A complex of a F-for-O substitution and a N-for-O substitution in anatase titanium dioxide (charge +1, spin 1/2, about Cs symmetry, nucleus: Ti with 4 O at 1.81 to 1.98 Å, 1 N at 2.05 Å and 1 F at 2.12 Å, 2.05 Å from the atom with the most spin) was studied in r2SCAN on HSE06 geometries (remark: this charge is never the stable one), where its quadrupole coupling constant eQV_zz/h for titanium-47 equals 30.2 MHz and its Voronoi spin population of the atom equals 0.006 electrons.